Computed values

[r2SCAN molecular dynamics] SiC (space group P63mc), recoiling Si atom, 4H polytype, on one of the polytype's inequivalent sites, bonded to 4 C, 192-atom cell at 0 K, kicked along [-0.2 -0.8 1 0.35], 54° from pointing at a bonded neighbour, on a line that passes 0.7 Å from the Si atom 4.3 Å ahead, one trajectory after a recoil of 67.5 eV: final N_vac(C) = 1, final N_vac(Si) = 0.00, total number of atoms left in interstitial, off-lattice or antisite positions = 2, N_repl (same-species replacements) = 1, final PKA displacement = 4.0 Å